Computed values

* silver(II) sulphate (C2/c, No. 15): r2SCAN (remark: the crystal is unstable) ΔE for O2 release -0.55 eV per molecule
* lanthanum nickel scandium oxide La2NiScO6 (P2_1/c, No. 14): r2SCAN (remark: the crystal is unstable) ΔE for O2 release 1.64 eV per molecule